DFT (LDA) run on cubic WMo2Cr in F-43m, #216 (remark: without LO-TO splitting) finished: maximum zone-center phonon frequency (no LO-TO splitting) = 259 cm⁻¹
vdW-DF3-opt1 run on rhombohedral MgHg3SeTe3 in R3m, #160 finished: ΔEf = -0.28 eV per atom
DFT (r2SCAN) run on RbK2ReO4 in I-4, at 15 GPa finished: ΔV/V = -22.73 %
DFT (LDA) run on cubic copper tantalum selenide in P-43m, #215 finished: volume = 20.6 Å^3/atom